Crystal & Method & Remark & Result \\
\hline
the Σ57 (445)[1-10] symmetric tilt grain boundary in fcc Al & DFT-r2SCAN & - & minimum Al-Al distance 2.66 Å \\
the Σ43 (335)[1-10] symmetric tilt grain boundary in CsCl-type NiAl & DFT-r2SCAN & a lower structure may exist; may depend on the cell's size & minimum Al-Al distance 2.63 Å; minimum Al-Ni distance 2.26 Å; minimum Ni-Ni distance 2.36 Å \\